Simulation summary

A sheet of Ta3NbS8 was studied in PBE, where its electron work function equals 5.96 eV.
Within PBEsol, the (110) face of CsCl-type LiPd (Pm-3m) (slab thickness = 6.2 Å) is found to have an electron work function of 4.04 eV.